| Formula | System | Theory | Isotropic hyperfine parameter a for ¹¹B [MHz] | A_dip(¹¹B) (A∥ = A_iso + 2A_dip) [MHz] | CQ(¹¹B) [MHz] | Voronoi spin population of the atom [electrons] |
|---|---|---|---|---|---|---|
| hexagonal boron nitride | Mg_B, at the measured lattice, charge +1, spin 1, about C3v symmetry, nucleus: B with 3 N at 1.43 to 1.45 Å, 1.43 Å from the atom with the most spin, mean of 6 alike | DD-PBE0 on HSE06 geometries | -5.65 | 2.23 | 3.73 | 0.006 |